DFT results

WTa2N3 [Amm2]
functional: OFR2
remark: doubtful: it includes the strain energy of another functional's geometry
formation energy from the elements: -1.03 eV/atom